Computed values

Q: What does DFT-PBE give for ordered Sn0.25Ge0.75C (Pm, No. 6)?
A: The V/N is 13.8 Å^3/atom.

Q: What does PET-OMAD-S (machine-learned potential) give for the (100) surface of NbAs (I41md) (5.2 Å film)?
A: The surface formation energy is 2.42 J/m^2.

Q: What does RPBE give for a (11-20)-oriented SeTe2Zn3 surface (P3m1, No. 156) (8.4 Å thin film)?
A: The theoretical smallest direct gap is 1.948 eV.

Task: estimate the DFT-r2SCAN result for the (110) surface of SnSe2 (I-42d) (8.9 Å film).
Answer: surface formation energy 0.51 J/m^2